monoclinic Ga2O3, Hg replacing Ga (Hg_Ga), charge +1, spin 1, on the Ga site with 6 O at a mean 2.00 Å, about Cs symmetry, nucleus: Ga with 6 O at 1.91 to 2.13 Å, 3.19 Å from the atom with the most spin, mean of 2 alike by r²SCAN on HSE06 geometries -> e²qQ/h for ⁶⁹Ga 13.1 MHz, spin density integrated over the atom's Voronoi cell -0.004 electrons
wurtzite GaN in P6_3mc, Li-H pair (Li_Ga–H_i), charge +1, spin 1, about Cs symmetry, nucleus: Ga with 4 N at 1.91 to 1.99 Å and 1 Li at 2.59 Å, 1.99 Å from the atom with the most spin, mean of 2 alike by r²SCAN on HSE06 geometries -> e²qQ/h for ⁶⁹Ga 19.1 MHz, spin density integrated over the atom's Voronoi cell -0.004 electrons